DFT results

Compound; Symmetry; Case; Method; Remark; Result
Ta2C; P-3m1; dissolved Be, rich limits set by the pure elements or spontaneous vacancies, ignoring other compounds; PBEsol on r2SCAN geometries; the same calculation in r2SCAN missed its lab check; "equilibrium activation energy Q for diffusion via Ta vacancies in the Ta-rich limit, measured from its lowest-energy site 9.88 eV; activation energy for Ta-vacancy-mediated diffusion at equilibrium under C-rich conditions, referenced to the most stable site 7.80 eV"
the aqueous cleavage of the Si-O bond of Si(OH)2-O in the ring Si(OH)2O(SiH2O) (a cluster model of strained SiO2) by OH⁻ with N(CH3)4⁺; -; 3 further explicit waters, etchant at 1 mol/L, its parts already together, associative path; r2SCAN-D4/SMD//B3LYP-D4; "this method missed its lab check; the change with temperature is unreliable"; log10 k (Eyring, per bond, k in s⁻¹, 80 °C, 1 M preassociated etchant) 8.3
atomic H adsorbed on Ru(0001) precovered with 11.8 H per nm²; -; 1.02 nm² cell; rev-vdW-DF2; this method missed its lab check on clean surfaces; "formation energy relative to H₂(g) -0.52 eV; adsorption energy difference from the bare surface (positive if weaker) 0.10 eV"
gallium nitride; -; Sc–B complex (Sc_{Ga}–B_{Ga}), charge +1, spin 1/2, about Cs symmetry, nucleus: N with 4 Ga at 1.93 to 1.96 Å, 2.98 Å from the atom with the most spin, mean of 2 alike; HSE06; -; atomic p spin population ρp (PAW sphere) 0.034 electrons
hafnium oxide; Pca2₁; H–N complex (Hᵢ–N_{O}), charge +1, spin 1/2, on the O site with 3 Hf at a mean 2.10 Å, about C1 symmetry, nucleus: N with 1 H at 1.02 Å and 3 Hf at 2.13 to 2.49 Å, part of the defect and with the most spin; PBEsol on HSE06 geometries; "this charge is never the stable one; the electron may be partly the host's own"; "¹⁴N isotropic hyperfine coupling constant 12.4 MHz; ¹⁴N dipolar HFCC A_dip (A∥ = A_iso + 2A_dip) 26.3 MHz; net spin within the atom's Voronoi cell 0.512 electrons"
rutile tin dioxide; -; Mn-for-Sn substitution (Mn_{Sn}), charge +1, spin 2, about C2v symmetry, nucleus: Sn with 6 O at 2.05 to 2.11 Å, 3.59 Å from the atom with the most spin, mean of 2 alike; HSE06; the isotropic part lacks core polarization; "tin-119 hyperfine tensor eigenvalue with the smallest absolute value -14.8 MHz; intermediate-magnitude principal value of the ¹¹⁹Sn hyperfine tensor -14.8 MHz; largest-magnitude ¹¹⁹Sn A-tensor principal component -17.7 MHz"
antipolar orthorhombic (Pbca) Hf0.5Zr0.5O2 with Ti on 12.5% of the cation sites; -; clamped to the polar phase's (111) plane at 0% biaxial strain, in its own lowest orientation, one quasi-random Hf14Zr14Ti4O64 cell; r2SCAN+rVV10; -; "volume per cation 32.69 Å³; average biaxial film stress σf (compressive negative) 1.4 GPa"
aluminum arsenide; -; Si–O complex (Si_{Al}–O_{As}), charge 0, C3v symmetry, local vibrational mode: the 8th highest of 8, 2-fold degenerate, in a phonon gap; r²SCAN; its lab check passed, but had no case like this; "harmonic frequency 236 cm^-1; harmonic vibrational frequency with ¹⁸O substituted for ¹⁶O at the defect O atom 234 cm^-1"
β-Si3N4(0001) with 6.0 NH2 and 6.0 NH per nm²; -; "band of the Si-N stretch of NH2 bonded to Si (mixed with the rock of CH3 bonded to Si; one mode per cell) at the reacting site after the step N-H* + SiMe3Cl → N-SiMe3* + HCl, 1.5 nm² cell"; rev-vdW-DF2; "such values missed their lab check in r2SCAN+rVV10; the product may have lower forms"; harmonic vibrational frequency 834 cm^-1
α-quartz SiO2; P3221; Sn on Si's site next to interstitial Cu, charge +2, spin 1/2, about C1 symmetry, nucleus: O with 1 Si at 1.67 Å, 1 Sn at 1.97 Å and 1 Cu at 2.09 Å, 2.09 Å from the atom with the most spin; DD-PBE0 on HSE06 geometries; -; "isotropic ¹⁷O HFCC -31.8 MHz; electron–nuclear dipolar coupling constant T for ¹⁷O (A∥ = A_iso + 2T) -6.45 MHz; ¹⁷O nuclear quadrupole coupling e²Qq/h 5.43 MHz; net spin within the atom's Voronoi cell 0.031 electrons"
transition state of the gas-phase ligand exchange Ta(N(CH3)2)5 + SiH2Cl2 → TaH(N(CH3)2)4 + SiHCl2N(CH3)2; -; step 2 of the 2-step singlet mechanism; ωB97X-D3(BJ); -; "Ta–N distance (bond broken in the reaction) 2.32 Å; Ta-N Mayer bond order (bond broken by the reaction) 0.42; Si–H distance (bond broken in the reaction) 1.60 Å; Si-H Mayer bond order (bond broken by the reaction) 0.52; r_Ta–H (bond formed during the reaction) 1.93 Å; Mayer bond order for the tantalum–hydrogen bond established in the course of the reaction 0.38"
H₂* → 2 H* on the (110) facet of Al₃Ta, Al-terminated and precovered with 15.8 Ta per nm²; -; 1.4 nm² surface supercell; harmonic transition-state theory on RPBE//rev-vdW-DF2; "an adsorbed state may be short-lived; it may split as it lands"; "log10(kf/s⁻¹) at 200 °C 12.6; log10(kf/s⁻¹) at 300 °C 12.5; log10(kf/s⁻¹) at 400 °C 12.5"